Simulation summary

Zn4Cd4S5Se3 (P3m1, #156); DFT (r2SCAN); mass per unit volume 4.879 g/cm3; mean NN distance 2.439 angstrom; unit cell dimension a 4.031 angstrom; c 26.80 angstrom; average nearest-neighbor distance at the 4-coordinate Cd site 2.561 angstrom
PdNiLaAs2 (I-4m2, #119); HISS; calculated electronic band gap 0.00 eV